Simulation summary

tetragonal GeTiO₄(100) surface [P4̄2₁m, No. 113] (6.8 Å film) was studied in PBE, where its EA equals 5.65 eV. The (11-20) surface of Zn2STe [R3m] (8.1 Å film) was studied in PBEsol, where its EA equals 3.62 eV. The (100) surface of orthorhombic LaGaO3 [Pnma] (11.0 Å film) was studied in PBE, where its EA equals 3.22 eV. As measured, Ta2O5 (phase not stated) has an electron affinity of 3.3 eV. Within PBE, the (010) surface of orthorhombic Ta₂O₅ (tantala) [Pmmn, No. 59] (13.1 Å film) is found to have an EA of 4.53 eV. Within HSE06, a sheet of InGaSeTe (remark: doubtful) is found to have an EA of 3.96 eV. Within PBE, marcasite iron(II) disulfide(010) surface (5.4 Å film) (remark: doubtful) is found to have an EA of 4.89 eV. Measurements on SnO2 (P42/mnm) find an electron affinity of 4.8 eV. tetragonal rutile stannic oxide(100) surface (7.2 Å film) was studied in HSE06, where its EA equals 6.20 eV. Within r2SCAN, chalcopyrite-type zinc tin antimonide(110) surface (8.9 Å film) is found to have an EA of 4.48 eV. Experimentally, SnS2 (P-3m1) has an electron affinity of 4.16 eV (single crystal, 300 K, slight surface contamination, possible band bending, XPS and IPES). A sheet of 2H-SnS2 [P-3m1] (2 layers) was studied in r2SCAN+D3(BJ), where its EA equals 5.21 eV. Within LAK, rhombohedral NaBiSeTe(112̄0) surface [R3m, No. 160] (8.7 Å film) is found to have an EA of 3.39 eV. Within PBEsol, the (100) surface of Na3VO4 [I-42m] (12.5 Å film) is found to have an EA of 2.91 eV. Measurements on GaN (P63mc) find an electron affinity of 4.1 eV. cubic gallium(III) nitride(110) surface (9.5 Å film) was studied in PBE0@PBE, where its EA equals 3.52 eV.